Computed values

We ran r2SCAN+rVV10 on SrY2HfSe6 (strontium yttrium hafnium selenide) (C2/m, no. 12) and found that its mass density is 5.40 g/cc, its decomposition energy (negative if stable) is 64 meV atom⁻¹ and its E_coh per atom is 5.35 eV/atom.

We ran r2SCAN+U+rVV10 on PbMn4O9 (lead manganese oxide) (C2/m, no. 12) and found that its largest atom-resolved magnetic moment is 2.67 μ_B, its magnetisation μ_0M is 0.76 T and its energy of the lowest non-ferromagnetic order relative to the ferromagnetic state is 1 meV per magnetic atom.

When Ni3V2O8 (nickel vanadium oxide) (Pmna, no. 53) is calculated with r2SCAN+U (on a learned potential's structures, which DFT didn't relax again where its forces were small, with any size correction from that potential's own relaxations), the copper interstitial migration energy along the most favorable pathway is 3.03 eV.

When K2PbCdSe4 (potassium lead cadmium selenide) (I-42m, no. 121) is calculated with r2SCAN+rVV10, the K_0 is 25 GPa.